Simulation summary

crystal & system & method & remark & result \\
\hline
α-cristobalite SiO$_2$(101) slab with 4.9 single Si–OH groups per square nanometer of surface & reaction O-AlH2(NMe3)* + NH3 → O-AlH(NH2)(NMe3)* + H2 (co-reactant's ligand exchange; following O-H* + AlH3(NMe3) → O-AlH2(NMe3)* + H2; the grafted Al is bonded to one O of the surface), calculated in a cell of 1.63 square nanometers & rev-vdW-DF2//r²SCAN+rVV10 & r2SCAN+rVV10 missed its lab check on barriers; a barrierless path may exist & activation barrier (from the adsorbed state) 0.48 eV; transition-state energy (relative to the separated reactants) -0.20 eV; reverse barrier (from the adsorbed products) 0.81 eV \\
otherwise H-covered Ge(110) & reaction F* + H* → HF(g) (recombinative desorption) at two bonded surface atoms (Ge-F and Ge-H), 1.36 nm² cell & r²SCAN+rVV10 & this method missed its lab check on barriers & activation barrier 2.09 eV; reverse barrier (from the adsorbed products) 0.62 eV \\